DFT results

1. N2 adsorbed on Ru(0001) precovered with 4.9 C2H5 per nm², 1.02 nm² cell: optB88-vdW//rev-vdW-DF2 (remark: the same calculation in rev-vdW-DF2 missed its lab check on clean surfaces; the layer has a lower arrangement that the search missed; the search may have missed a lower arrangement of the layer) adsorption energy (negative if bound) -0.80 eV, change in adsorption energy from the clean surface (positive if weaker) -0.07 eV
2. reaction Rh(acac)(cod)* → Rh(cyclo[CCH2CH2CHCHCH2CH2CH])(acac)* + H* on Rh(211) precovered with 5.6 Al per nm², 1.78 nm² cell, acac: acetylacetonate, cod: 1,5-cyclooctadiene: harmonic transition-state theory on rev-vdW-DF2 (remark: this method missed its lab check on clean surfaces' barriers; may be too fast, as any rise to the separated fragments isn't counted) log10 of the reaction probability per collision from the gas (300 °C) 0.0
3. amorphous In-Ga mixed oxide with a molar In-to-Ga ratio of 1:2, O atom (bonded to 2 In and 1 Ga; to 1 In and 2 Ga without the defect; 2.71 Å from the defect) at interstitial H (charge -1; as a hydroxyl; nearest metals Ga at 2.3 Å, Ga at 2.5 Å, Ga at 2.5 Å, Ga at 2.6 Å and In at 3.0 Å): HSE06 on r²SCAN geometries (remark: such values missed their lab check; a learned potential made the glass; metals trap two of the electrons, and in HSE06 such forms are almost never as stable as charge +1; includes a lasting rearrangement of the glass) quadrupole coupling C_Q of ¹⁷O 5.30 MHz
4. non-crystalline In–Ga–Zn oxide with [In]:[Ga]:[Zn] = 3:1:1, In atom (neighbours O at 2.02, 2.08, 2.14 and 2.27 Å; nearest metal In at 3.11 Å; 3.53 Å from the defect) at an O vacancy (charge +2; the missing O was bonded to 2 In and 2 Zn; nearest metals In at 2.0 Å, In at 2.2 Å, Zn at 2.6 Å, Zn at 2.9 Å and Zn at 3.1 Å): HSE06 on r²SCAN geometries (remark: such values missed their lab check, which had only other elements; a learned potential made the glass; includes a lasting rearrangement of the glass; the sign means little, as η is near 1) quadrupole coupling C_Q of ¹¹⁵In -372 MHz, field-gradient asymmetry η 0.93
5. HfO2:Ba,Nb (3.12 and 6.25 cat%, respectively) in the monoclinic P21/c phase, fully relaxed Hf29Nb2BaO64 supercell, one special quasi-random structure: r²SCAN+rVV10 (remark: not checked against measurements) energy relative to the polar Pca21 phase -35.3 meV per formula unit
6. Ta3N5 glass, reaction Ta-N + H2S → Ta-SH + H-N of one molecule with one Ta-N bond, 2 typical bonds, averaged: r²SCAN+rVV10 (remark: this method missed its lab check on reaction energies; a learned potential made the glass; the search is unsure in glasses with a metal; many such bonds gave no path; at some sites the attacked bond doesn't fully break; at some sites it includes a lasting rearrangement of the glass) reaction energy (from the free gas and the empty glass, negative if favourable) 0.67 eV
7. TiB2 [P6/mmm], Zn migration by the vacancy mechanism, on Ti's site, paired with a vacancy of Ti, rich limits set by the pure elements or spontaneous vacancies, ignoring other compounds: r2SCAN (remark: this method missed its lab check; may not be converged with the cell's size; an upper bound; diffusion in real samples may be far faster) activation energy of diffusion with equilibrium vacancies (Ti-rich) 10.36 eV, activation energy of diffusion with equilibrium vacancies (B-rich) 6.99 eV
8. bare monoclinic HfO2(001), surface Hf atom (bonded to 5 O and H, and to C of the adsorbate; 0.8 Å below the adsorbate-free surface's top heavy atom) beside intact adsorbed ZnEt2, coverage 0.95 per nm²: r²SCAN ΔSCF on r²SCAN+rVV10 geometries (remark: its lab check passed, but had no case like this; the surface is metastable, as it has a lower form; its calibration, in a metal, may not carry over; less sure for a transition metal in a compound) core-level Hf 4f7/2 binding energy (from the vacuum level of the adsorbate-free surface, calibrated to one measured line) 22.36 eV